Computed values

- bare Si(001)-2×1, gain peak (mostly the Si-H stretch of SiH bonded to three Si) in the infrared difference spectrum (after less before, reacting groups only, field normal to the surface, 20 cm-1 line width) of the step SbH3(g) → SbH2* + H* (at the two atoms of one dimer (bare Si and bare Si)), 2.4 nm² per periodic cell: r2SCAN+rVV10 (remark: not checked against measurements; this method's intensities are noisy on Si and Ge, and weak ones by twofold or more; the product may have lower forms) IR intensity gain per cell, expressed as a single line of equal peak height 13 km/mol
- hydroxylated α-cristobalite SiO2(101) (single silanols, 4.9 OH/nm²), gain peak (mostly the O-H stretch of OH bonded to Si; the lower in wavenumber of 2 such) in the infrared difference spectrum (after less before, reacting groups only, field normal to the surface, 20 cm-1 line width) of the step O-Hf(C5H5)(NMe2)2* → O-HfH(C5H5)(NMe2)* + MeN=CH2 (earlier: HfCp(NMe2)3 binds at O-H and loses NMe2 as HNMe2), 1.6 nm² per periodic cell: r2SCAN+rVV10 (remark: not checked against measurements; the product may have lower forms) IR intensity gain per cell, expressed as a single line of equal peak height 43 km/mol